Computed values

We ran HSE06 on an O vacancy near the interface of SiO2 on strain-relaxed Si0.5Ge0.5(001) (0.0 Å from interface 1 in a-SiO2, coordinated by 2 Si) (remark: one site in one model; one charge is only metastable; this method missed its lab check) and found that its vertical level above valence band of Si0.5Ge0.5 (charge -2 to -1) is 0.74 eV, its relaxation energy after the vertical transition (charge -2 to -1) is 0.44 eV and its mass-weighted displacement ΔQ between the charge states (-1/-2) is 2.5 amu^½ Å.

We ran HSE06 on V_Si near the interface of Si0.5Ge0.5 grown pseudomorphically on Si(001) (d = 2.0 Å into Si from interface 1, 4 bonded Si neighbours) (remark: one site in one model; a nearby site is lower; a lower state of another sort isn't counted; this method missed its lab check) and found that its vertical level above valence band of Si0.5Ge0.5 (charge 0 to -1) is 0.48 eV, its relaxation energy after the vertical transition (charge 0 to -1) is 0.21 eV, its vertical level above valence band of Si0.5Ge0.5 (charge -1 to 0) is 0.10 eV, its relaxation energy after the vertical transition (charge -1 to 0) is 0.17 eV and its mass-weighted displacement ΔQ between the charge states (0/-1) is 3.8 amu^½ Å.